DFT results

formula & space group & system & functional & remark & result \\
\hline
Ba4CaF10 & I4/m & - & r²SCAN & - & specific heat c$_{v}$ at 298 K 0.443 J/g·K \\
Ga$_{2}$SnSe$_{4}$ & Cccm, No. 66 & holes & HSE06+SOC & - & S (600 K, doping 1e+18 cm⁻³) 556 uV/K; S (600 K, doping 1e+19 cm⁻³) 360 uV/K; S (600 K, doping 1e+20 cm⁻³) 185 uV/K; S (600 K, doping 1e+21 cm⁻³) 59 uV/K \\
Mn2Co3Ga & P-3m1 & - & r²SCAN & - & pressure coefficient dω/dp of the highest optical phonon 2.6 cm-1/GPa; Grüneisen parameter of the highest-frequency mode 1.61; minimum mode Grüneisen parameter γ$_{min}$ (ω ≥ 50 cm-1) 1.4; bulk modulus B 176 GPa \\
Y$_{3}$MnO$_{6}$ & Cmc2$_{1}$, No. 36 & temp. 600 K & r²SCAN+U & - & lattice thermal conductivity along the a axis 2.0 W m-1 K-1; phonon thermal conductivity along b 1.8 W m-1 K-1; lattice thermal conductivity along [001] 2.6 W m-1 K-1 \\
CoGaV$_{3}$Se$_{8}$ & R3m, No. 160 & - & r²SCAN & - & energy above the ground-state hull 0.0 meV/atom; E$_{coh}$ 4.01 eV per atom; theoretical density 5.68 g/cm^3 \\
caesium tetrachloroaluminate & Pnma, No. 62 & - & r²SCAN+rVV10 & - & highest phonon frequency ω$_{max}$ 537 cm^-1; highest Γ-point LO phonon wavenumber 537 cm^-1 \\
Zn2InSbO6 & R3 & holes & HSE06+SOC & - & S (300 K, doping 1e+18 cm⁻³) 789 uV/K; S (300 K, doping 1e+19 cm⁻³) 590 uV/K; S (300 K, doping 1e+20 cm⁻³) 393 uV/K; S (300 K, doping 1e+21 cm⁻³) 200 uV/K \\
HfV4S8 & P63/mmc & - & r²SCAN & - & average vibrational frequency of the hafnium atoms 112 cm^-1; average vibrational frequency of the vanadium atoms 267 cm^-1; average vibrational frequency of the sulfur atoms 284 cm^-1 \\
AgInSnSe$_{4}$ & I-4, No. 82 & - & r²SCAN+rVV10 and r²SCAN & signs depend on the cell's orientation & piezoelectric strain constant d14 8.9 pC/N; piezoelectric strain constant d15 2.2 pC/N; piezoelectric strain constant d31 2.0 pC/N; piezoelectric strain constant d36 9.6 pC/N \\
Pt2CuAl & P4/mmm & - & PBEsol+SOC & - & ω$_{p}$ 3.9 eV; ⟨v_F²⟩^(1/2) 0.64 ×10⁶ m/s; density of states at the Fermi level for both spins 0.19 per eV per atom; λ 0.17; transport electron-phonon coupling constant 0.18; phonon energy at 50% of the integrated transport EPC strength λ$_{tr}$ 10 meV \\
α-AlF3 & R-3c & holes & HSE06+SOC & The holes are so heavy that they may hop rather than move in bands, which the calculation assumes & S (300 K, doping 1e+18 cm⁻³) 808 uV/K; S (300 K, doping 1e+19 cm⁻³) 609 uV/K; S (300 K, doping 1e+20 cm⁻³) 413 uV/K; S (300 K, doping 1e+21 cm⁻³) 230 uV/K \\
TiW(PO4)3 & R3c & - & r²SCAN+U and HSE06 & has imaginary modes & ε$_{∞}$ 3.36; refractive index (RI) 1.83; birefringence magnitude 0.043; normal-incidence reflectivity from ε$_{∞}$ 0.086; α$_{e}$ 24.3 Å³ per formula unit; highest infrared-active longitudinal optical mode frequency 1263 cm^-1 \\
β-LiErO$_{2}$ & - & - & r²SCAN & without LO-TO splitting & top zone-centre optical mode 656 cm^-1 \\
CsCoCl3·2H2O & Pcca & - & r²SCAN+U & - & phonon free energy F$_{ph}$(50 K) 137 meV/atom; phonon free energy F$_{ph}$(100 K) 133 meV/atom; phonon free energy F$_{ph}$(200 K) 119 meV/atom; phonon free energy F$_{ph}$(298 K) 97 meV/atom; phonon free energy F$_{ph}$(600 K) -3 meV/atom; phonon free energy F$_{ph}$(1000 K) -182 meV/atom \\
Ga$_{4}$GeSb$_{2}$Te & I-42m, No. 121 & electrons & r²SCAN+SOC & The undoped crystal's own electrons and holes change the coefficient by 10 μV/K or more up to 10¹⁸ per cm³ at 600 K and up to 10¹⁹ at 900 K, and the second set's often at heavier doping and lower temperature too. Those values hang on the gap, and on giving electrons and holes the same relaxation time. r2SCAN usually makes a gap too narrow. HSE06 gives these bands a gap of 0.74 eV & maximum power factor divided by relaxation time at room temperature 6.8 ×10¹⁰ W/(m K² s); maximum power factor divided by relaxation time at 600 K 29 ×10¹⁰ W/(m K² s); maximum power factor divided by relaxation time at 900 K 62 ×10¹⁰ W/(m K² s) \\
RhAsTe & P2$_{1}$3, No. 198 & electrons & r²SCAN+SOC & The undoped crystal's own electrons and holes change the coefficient by 10 μV/K or more up to 10¹⁸ per cm³ at 600 K and up to 10²⁰ at 900 K, and the second set's often at heavier doping and lower temperature too. Those values, of which some even have their sign reversed, hang on the gap, and on giving electrons and holes the same relaxation time. r2SCAN usually makes a gap too narrow. HSE06 gives these bands a gap of 0.96 eV & S (300 K, doping 1e+18 cm⁻³) -655 uV/K; S (300 K, doping 1e+19 cm⁻³) -458 uV/K; S (300 K, doping 1e+20 cm⁻³) -266 uV/K; S (300 K, doping 1e+21 cm⁻³) -103 uV/K \\